First-principles data

With r²SCAN + T-matrix, we obtain for H on P's site in zinc-blende GaP (F-43m) (charge +2, H relaxed off the site) (remark: not checked against measurements; the defect's scattering is probably a little low; a charged defect's resonance can depend on the cell's size; rough, as an atom is too loosely held to be harmonic) a lowest resonant phonon-scattering frequency (sharp or broad, from the scattering phase shifts) of 2.2 THz.
With harmonic transition-state theory on RPBE//rev-vdW-DF2, we obtain for the reaction Ru(tmm)(CO)2* → Ru(tmm)(CO)* + CO* on Al/Ru-terminated RuAl(110) (tmm: trimethylenemethane) a log10 of the forward rate constant in s⁻¹ (200 °C) of 10.5, a log10 of the forward rate constant in s⁻¹ (300 °C) of 11.0, a log10 of the forward rate constant in s⁻¹ (400 °C) of 11.3 and a log10 of the backward rate constant in s⁻¹ (300 °C, per site at unit coverages) of 4.0.
Calculations on a C atom (bonded to 2 F, and to 2 Al of the surface) of intact adsorbed CF2 on clean Al(111) (coverage 0.91 × 10¹⁴ cm⁻²) with RPBE ΔSCF on r²SCAN+rVV10 geometries (remark: not checked against measurements; at best metastable, as a reacted form is lower) yield a core-level C 1s binding-energy shift (relative to C bonded to 2 F in gaseous CF2, after adding the adsorbate-free surface's work function) of -7.87 eV.
With ωB97X-D3(BJ), we obtain for the ligand exchange Rh(acac)(COD) + SiH2I2 → Rh(COD)I + SiH2IOC(CH3)(CHC(CH3)(O)) in the gas phase (acac: acetylacetonate, cod: 1,5-cyclooctadiene) an activation entropy at 298 K and 1 bar (from separated reactants, singlet path) of -209.2 J/(mol K) and a zero-point contribution to the activation enthalpy (from separated reactants, singlet path) of 5.4 kJ/mol.